compound & symmetry & case & method & remark & result \\
\hline
FeNi$_{2}$Ge & P4/mmm & (001) in-plane biaxial strain of +1% & r2SCAN & not the ground state; doubtful & volume 11.7 Å^3/atom \\
Si$_{3}$Sb$_{4}$ & P6$_{3}$ & - & SevenNet-0 (machine-learned potential) & - & polycrystalline shear modulus in the Voigt-Reuss-Hill approximation 7.91 GPa; modulus of elasticity (Hill average) 22.01 GPa; energy difference ΔE with respect to the P63/m phase -6.97 meV per atom \\
Ge2ZrTiO6 & Fm-3m & - & PBE & - & formation enthalpy -1.99 eV/atom \\
RuPtInSb & Cm & - & r2SCAN & - & minimum first-shell distance around In 2.670 angstrom; longest In–neighbour distance in the first coordination sphere 2.765 angstrom \\
Tl2Ga2SbBi3 & Pm & -2.4% biaxial strain in the (001) plane & PET-OMat-S (machine-learned potential) & doubtful: it relaxed to a cell whose proportions differ from the given one's by over 8% & volume 30.4 Å^3/atom \\
GeSi$_{2}$C$_{2}$Sn & P3m1 & ε$_{biax}$ = +2.25% in the (0001) plane, all other strains zero & PBEsol & - & density of states within about 0.4 eV of the Fermi energy 0.102 states/eV per atom; E$_{strain}$ 13.38 meV per atom; mean in-plane stress σ$_{∥}$ (positive = tensile) 5.965 GPa \\
AlGa$_{2}$N$_{3}$ & Cc & - & PBE & - & average electron effective mass 0.22 m0 \\
In$_{5}$Al$_{2}$P$_{2}$As$_{5}$ & R3m & - & PBEsol & - & lattice constant a 4.179 angstrom; cell parameter along the c axis 71.78 angstrom; mass density 4.885 g cm⁻³; average nearest-neighbour interatomic distance 2.534 angstrom \\
rutile titania & - & (001) in-plane biaxial strain of +1.5% & PBEsol & - & E$_{strain}$ 4.702 meV per atom; mean in-plane stress σ$_{∥}$ (positive = tensile) 5.231 GPa \\
LiAgPtSn & F-43m & - & PBEsol & - & compression modulus 115 GPa \\
Na$_{2}$LiS$_{3}$ & Amm2 & ε$_{biax}$ = +2% in the (001) plane, all other strains zero & PBEsol & - & calculated band gap 0.50 eV \\
Au4BN2Cl & P4/mmm & - & PBEsol & without LO-TO splitting & highest Γ-point phonon frequency 1376 cm⁻¹ \\
KLaZrTiO$_{6}$ & I-4 & ε$_{biax}$ = +3% in the (001) plane, all other strains zero & HSE03 & - & calculated E$_{g}$^dir 3.560 eV \\
Ruddlesden–Popper Li$_{2}$SrTa$_{2}$O$_{7}$ & I4/mmm & - & PBE & doubtful: it includes the strain energy of another functional's geometry & formation enthalpy -2.88 eV/atom \\
Sc2AlN3 & Immm & +4.5% shear strain between [001] and [100] & PET-OMAD-S (machine-learned potential) & - & wavenumber of the lowest-lying optical phonon at the Brillouin zone centre (negative if imaginary) 123.8 cm⁻¹ \\
Co4GeSi & P-6m2 & - & PBE & - & volume 11.1 Å^3/atom \\